First-principles data

compound & symmetry & system & method & closest chromium–aluminum distance, charge state +2 [Å] & closest chromium–arsenic distance, charge state +1 [Å] \\
\hline
ordered AlSb$_{0.125}$As$_{0.875}$ & F$\bar{4}$3m & Cr$_\text{i}$ center, alloy with ordered site occupancies & HSE06 & 2.69 & 2.55 \\